Simulation summary

- ZrSnSe4 in P2/m, on the lattice of TiSnSe4: SCAN electronic density of states near the Fermi level (within about 0.2 eV) 0.206 states/eV per atom
- hexagonal ordered W0.5Mo0.5PBr in P-6m2, at a pressure of 0.5 GPa: rVV10 electronic density of states near the Fermi level (within about 0.2 eV) 0.993 states/eV per atom
- MnCu3 in P4/mmm: PBE (remark: not the ground state) electronic density of states near the Fermi level (within about 0.2 eV) 0.518 states/eV per atom, mean Fermi velocity ⟨vF⟩ 5.159 10⁵ m/s, spin polarisation near the Fermi level -44.29 %, largest local magnetic moment (spin contribution) 3.412 μB
- trigonal In2GaTe2Se in P3m1, (0001) plane strained biaxially by -4.5%, remaining dimensions unchanged: PBEsol electronic density of states near the Fermi level (within about 0.2 eV) 0.385 states/eV per atom, half-trace of the in-plane stress tensor (compression negative) -6.228 GPa
- tetragonal Bi in P4/nmm: PBE+D3(BJ) (remark: doubtful) electronic density of states near the Fermi level (within about 0.2 eV) 0.650 states/eV per atom
- HfRuPtSi2 in I-4m2: MS2 electronic density of states near the Fermi level (within about 0.2 eV) 0.338 states/eV per atom
- rhombohedral ordered W0.5Mo0.5 in R3, uniaxially strained by -0.5% along [1-100]: PBE electronic density of states near the Fermi level (within about 0.2 eV) 0.423 states/eV per atom, strain energy 0.427 meV per atom, uniaxial normal stress (compression negative) -1.363 GPa
- Zr2V2WRe in C2/m: PBEsol electronic density of states near the Fermi level (within about 0.2 eV) 0.803 states/eV per atom, VRH shear modulus G 65.01 GPa, Hill-averaged Young's modulus 176.2 GPa
- orthorhombic CuVSSe in Pmm2: WC electronic density of states near the Fermi level (within about 0.2 eV) 0.397 states/eV per atom, mean Fermi velocity ⟨vF⟩ 2.552 10⁵ m/s, spin polarisation near the Fermi level 99.57 %, largest local magnetic moment (spin contribution) 1.762 μB
- monoclinic TiAl in P2/m, +4.5% shear, axes [001] and [010]: rev-vdW-DF2 electronic density of states near the Fermi level (within about 0.2 eV) 0.708 states/eV per atom
- orthorhombic TaCuRhCo in Pmmm, at a pressure of 7.5 GPa: PBE electronic density of states near the Fermi level (within about 0.2 eV) 0.184 states/eV per atom, mean Fermi velocity ⟨vF⟩ 4.547 10⁵ m/s
- InVGe2 in R3m: r2SCAN electronic density of states near the Fermi level (within about 0.2 eV) 0.461 states/eV per atom, mean Fermi velocity ⟨vF⟩ 4.577 10⁵ m/s
- hexagonal Cr3Fe3Sn2 in P-6m2, under uniaxial strain of +2% in the [0001] direction, other dimensions fixed: PBE electronic density of states near the Fermi level (within about 0.2 eV) 0.679 states/eV per atom, spin polarisation near the Fermi level 20.36 %, largest local magnetic moment (spin contribution) 2.277 μB, strain energy 4.605 meV per atom, uniaxial normal stress (compression negative) 5.231 GPa
- rhombohedral CdSnPSb in R3m, at a pressure of 4 GPa: PBEsol electronic density of states near the Fermi level (within about 0.2 eV) 0.374 states/eV per atom
- Pt2Rh in P-3m1: PBE electronic density of states near the Fermi level (within about 0.2 eV) 1.919 states/eV per atom, mean Fermi velocity ⟨vF⟩ 3.505 10⁵ m/s
- tetragonal La3Hg in I4/mmm: LDA electronic density of states near the Fermi level (within about 0.2 eV) 1.285 states/eV per atom, mean Fermi velocity ⟨vF⟩ 3.738 10⁵ m/s
- zinc-blende HfN: r2SCAN electronic density of states near the Fermi level (within about 0.2 eV) 0.302 states/eV per atom, mean Fermi velocity ⟨vF⟩ 7.783 10⁵ m/s
- tetragonal Sr2ZrRuO6 in I4/m, under biaxial strain of +4.5% in the (001) plane: r2SCAN electronic density of states near the Fermi level (within about 0.2 eV) 0.219 states/eV per atom, spin polarisation near the Fermi level -100 %, largest local magnetic moment (spin contribution) 1.477 μB, strain energy 45.70 meV per atom, half-trace of the in-plane stress tensor (compression negative) 11.84 GPa
- PtNi4Si5 in P4/mmm: rev-vdW-DF2 electronic density of states near the Fermi level (within about 0.2 eV) 0.358 states/eV per atom
- orthorhombic WGeSi in Fdd2: rSCAN electronic density of states near the Fermi level (within about 0.2 eV) 0.376 states/eV per atom
- tetragonal CoRhNiAl3 in P4mm, cell parameters taken from IrRhNiAl3: r2SCAN electronic density of states near the Fermi level (within about 0.2 eV) 0.306 states/eV per atom, spin polarisation near the Fermi level 15.08 %, largest local magnetic moment (spin contribution) 0.904 μB
- hexagonal CrVTe4 in P-6m2: rev-vdW-DF2 (remark: doubtful) electronic density of states near the Fermi level (within about 0.2 eV) 0.346 states/eV per atom, spin polarisation near the Fermi level -21.50 %
- hexagonal TiNbN2 in P-6m2, cell parameters taken from HfNbN2: r²SCAN+rVV10 electronic density of states near the Fermi level (within about 0.2 eV) 0.526 states/eV per atom, mean Fermi velocity ⟨vF⟩ 3.167 10⁵ m/s
- hexagonal Ni4MgSi in P-6m2, at a pressure of 10 GPa: PBEsol electronic density of states near the Fermi level (within about 0.2 eV) 0.572 states/eV per atom